Computed values

Within r²SCAN+D3(BJ), GaN$_2$Ti$_3$ (space group P6$_3$/mmc, hexagonal) is found to have an E$_{form}$ of -1.59 eV per atom. MgO$_3$Zn$_2$ (space group Cmc2$_1$, orthorhombic) was studied in GGA-PBEsol, where its E$_{form}$ equals -1.87 eV per atom. Within GGA-PBEsol, KNaSn2Br6 (space group R3) is found to have an E$_{form}$ of -1.25 eV per atom. Cd$_4$MgS$_2$Se$_3$ (space group R3m, rhombohedral) was studied in DFT-LDA (remark: doubtful: it includes the strain energy of another functional's geometry), where its E$_{form}$ equals -0.73 eV per atom. NbRu$_2$Ti (space group P4/mmm, tetragonal) was studied in revTPSS, where its E$_{form}$ equals -0.48 eV per atom. LuO$_4$Sb (space group P2$_1$/c, monoclinic) was studied in r²SCAN, where its E$_{form}$ equals -2.57 eV per atom. Within SevenNet-0 (machine-learned potential), PdPtZnZr (space group F$\bar{4}$3m, cubic) is found to have an E$_{form}$ of -0.75 eV per atom. AlAs$_3$Ga$_3$N (space group Amm2, orthorhombic) was studied in SCAN+rVV10 (remark: doubtful: it includes the strain energy of another functional's geometry), where its E$_{form}$ equals -0.24 eV per atom. Within vdW-DF-cx, SrAu2Zn (space group R-3m) (remark: doubtful: it includes the strain energy of another functional's geometry) is found to have an E$_{form}$ of -0.53 eV per atom. Within r²SCAN, SrAl2S2Se2 (space group Cccm) is found to have an E$_{form}$ of -1.59 eV per atom. Within rVV10, Bi$_2$Cl$_2$STe (space group P3m1, trigonal) is found to have an E$_{form}$ of -0.73 eV per atom. Na$_2$S$_4$SnSr (space group I$\bar{4}$2m, tetragonal) was studied in r²SCAN, where its E$_{form}$ equals -1.36 eV per atom. BeCdTe$_3$Zn (space group Cc, monoclinic) was studied in HSE, where its E$_{form}$ equals -0.55 eV per atom. Within BEEF-vdW, Ba$_2$Ca$_7$Cd$_2$Sr (space group I4mm, tetragonal) is found to have an E$_{form}$ of -0.10 eV per atom. C$_2$CuGaHf$_4$ (space group P$\bar{6}$m2, hexagonal) was studied in rMS-RPBEl (remark: doubtful: it includes the strain energy of another functional's geometry), where its E$_{form}$ equals -0.64 eV per atom. Within GGA-PBEsol, C$_2$N$_2$TaTi$_3$ (space group P4/mmm, tetragonal) is found to have an E$_{form}$ of -1.37 eV per atom. AgIn$_2$Pt (space group P4/mmm, tetragonal) was studied in r²SCAN+SOC, where its E$_{form}$ equals -0.20 eV per atom. Within HSE, NiPdSi$_2$Zr (space group I$\bar{4}$m2, tetragonal) is found to have an E$_{form}$ of -0.87 eV per atom. Within SOGGA, Al$_2$Ni (space group Fm$\bar{3}$m, cubic) is found to have an E$_{form}$ of -0.39 eV per atom. Within DFT-LDA, CuPtRh$_2$ (space group I$\bar{4}$m2, tetragonal) (remark: doubtful: it includes the strain energy of another functional's geometry) is found to have an E$_{form}$ of 0.00 eV per atom. Ag$_2$InLaZn (space group Cmcm, orthorhombic) was studied in PET-OMAD-S (machine-learned potential) (remark: doubtful: it relaxed to a cell whose proportions differ from the given one's by over 8%), where its E$_{form}$ equals -0.26 eV per atom. Be$_2$STe$_3$Zn$_2$ (space group Pm, monoclinic) was studied in WC (remark: doubtful: it includes the strain energy of another functional's geometry), where its E$_{form}$ equals -0.47 eV per atom. Within HSE, Ag$_2$Br$_4$Zn (space group I$\bar{4}$, tetragonal) is found to have an E$_{form}$ of -0.80 eV per atom. Zr2VAl3 (space group R-3m) was studied in GGA-PBEsol, where its E$_{form}$ equals -0.41 eV per atom.